Simulation summary

Hf2N2AtBr [C2/c] by LAK (remark: doubtful: it includes the strain energy of another functional's geometry) => formation enthalpy -1.84 eV atom⁻¹
Al₃Ir₂PdTi₃ [P6̄2m, No. 189] by r2SCAN => formation enthalpy -0.89 eV atom⁻¹
VPd [P2/m] by RPA@r2SCAN => formation enthalpy -0.25 eV atom⁻¹
AgCu₂Pd₃ [P3̄m1, No. 164] by HSE06 => formation enthalpy -0.14 eV atom⁻¹
NbSbTi₂ [Ama2, No. 40] by TM (remark: doubtful: it includes the strain energy of another functional's geometry) => formation enthalpy -0.46 eV atom⁻¹
InN₆Sc₂Y₃ [P3̄m1, No. 164] by r2SCAN => formation enthalpy -1.71 eV atom⁻¹
CuHfMn₃Zn [R3m, No. 160] by r2SCAN (remark: doubtful: a missing or small moment may come from starting with too little spin, or none) => formation enthalpy 0.19 eV atom⁻¹
Sr3Zn [P4/mmm] by r2SCAN+rVV10 => formation enthalpy -0.08 eV atom⁻¹
AsMgNa [P4/nmm, No. 129] by PBEsol => formation enthalpy -0.62 eV atom⁻¹
Ba3SrAsSe2I [Pm] by HSE06 => formation enthalpy -1.92 eV atom⁻¹
HgPb₃S₃Se [R3m, No. 160] by MACE-MPA-0 (machine-learned potential) => formation enthalpy -0.39 eV atom⁻¹
PtRh₃ [Pm3̄m, No. 221] by r2SCAN => formation enthalpy -0.02 eV atom⁻¹